- Mg$_4$S$_3$Se$_3$Zn$_2$ (No. 156), lattice fixed to that of Cd$_4$Zn$_2$S$_3$Se$_3$: HSE06 hybrid DFT calculated minimum vertical band gap 2.918 eV
- ILi$_6$O$_5$Sb (No. 216): r²SCAN+D3(BJ)-ATM conduction-band effective mass 0.51 m_0
- ordered Ga$_{1.5}$Al$_{1.5}$NAs$_2$ (No. 156): MACE-MPA-0 (machine-learned potential) elastic stiffness constant C$_{44}$ 29.70 GPa, ν$_H$ 0.371, hardness (Vickers, empirical estimate) 3.268 GPa, longitudinal sound speed in the polycrystalline material 4.886 km/s, transverse elastic wave velocity in the polycrystal 2.213 km/s, Debye temperature from elastic constants 276.7 K
- La$_2$MgY (No. 99): GAM V/N 34.1 Å^3/atom
- Au$_3$Ti$_2$ (No. 12): r2SCAN meta-GGA density 13.49 g/cm3, average nearest-neighbour interatomic distance 2.829 angstrom, lattice constant a 9.111 angstrom, lattice parameter b 4.029 angstrom, unit cell dimension c 6.474 angstrom, angle between the a and c axes of the conventional cell 134.6 °
- ordered GaP$_{0.25}$As$_{0.5}$Sb$_{0.25}$ (No. 111): PET-OMAD-S (machine-learned potential) heat of formation -0.26 eV per atom
- Cu$_2$PbSb$_2$Sr (No. 164): r2SCAN meta-GGA V/N 25.5 Å^3/atom
- ordered AgGaS$_{1.5}$Te$_{0.5}$ (No. 5): revPBE0 (remark: without LO-TO splitting) highest optical phonon frequency at Γ 342 cm^-1
- NaRa2O6Br (Fm-3m), ε_biax = -1.5% in the (001) plane: r2SCAN meta-GGA total energy per atom referenced to zero strain 3.184 meV atom⁻¹, average in-plane stress (σ$_{xx}$ + σ$_{yy}$)/2 (tensile > 0) -2.378 GPa
- ordered SnW$_{0.5}$Mo$_{0.5}$Te$_4$ (No. 156): rVV10 heat of formation 0.03 eV per atom
- Mg2SO (Cmmm), +3.6% shear strain between [010] and [100]: PBE0 calculated minimum vertical band gap 3.990 eV
- Sc3InO (Pm-3m): r²SCAN+rVV10 heat of formation -1.67 eV per atom